{"formula": "NbMo3SSe7", "sg": "P3m1", "case": "+1.6% biaxial strain in the (0001) plane", "xc": "GFN1-xTB (tight binding)", "calculated electronic band gap [eV]": 0.00}
{"formula": "InMnVBr6", "sg": "P312", "xc": "mBEEF", "volume per atom [Å3/atom]": 30.2}
{"formula": "C14H24Si2", "sg": "C2/m, monoclinic", "xc": "MVS", "remark": "doubtful", "average electron effective mass [m₀]": 2.93}
{"formula": "L12 Pt3Mn", "xc": "PBEsol+DMFT", "largest persistent d-electron local moment in the paramagnet [μ_B]": 3.965, "instantaneous d-shell moment (maximum over sites) [μ_B]": 4.071}
{"formula": "Li2CdGeSe3Te", "sg": "Cm", "xc": "DFT-PBEsol", "volume per atom [Å3/atom]": 25.5}
{"formula": "FeZr4N2", "sg": "Cmcm, orthorhombic", "case": "↑↓↑↓ spin stacking of (001) planes", "xc": "DFT-HSE06", "remark": "doubtful", "largest single-site spin moment (m_max) [μ_B]": 2.430}
{"formula": "AlCr4Mo", "sg": "F-43m, cubic", "case": "ε_[110] = -0.75%, uniaxial", "xc": "DFT-r2SCAN", "volume per atom [Å3/atom]": 12.6}
{"formula": "ZnMg4Se5", "sg": "R-3m, rhombohedral", "xc": "MN15", "calculated minimum direct band gap [eV]": 4.104, "median photon energy of the optical transitions [eV]": 8.269}
{"formula": "CuFe2Ca3O8", "sg": "Pmmm, orthorhombic", "xc": "DFT-HSE06", "net spin moment [μ_B/atom]": 0.61}
{"formula": "Mg4Rb2Cs2Sb3As", "sg": "I4mm, tetragonal", "xc": "PET-OMAD-S (machine-learned potential)", "remark": "without LO-TO splitting", "top zone-centre optical mode [cm-1]": 268}
{"formula": "TaV2C2", "sg": "C2/c, monoclinic", "xc": "PET-OMat-S (machine-learned potential)", "volume per atom [Å3/atom]": 11.3}
{"formula": "Cr4AgZnTe8", "sg": "F-43m", "xc": "DFT-PBEsol", "volume per atom [Å3/atom]": 25.5}